Computed values

GGA-PBE gives the (11-20) face of Al5 As2 P3 (space group R3m) (7.9 Å film) an ionisation energy of 5.72 eV.

GGA-PBE predicts that the (110) face of 3C-SiC (9.3 Å film, hydrogen-capped) has an ionisation energy of 5.10 eV.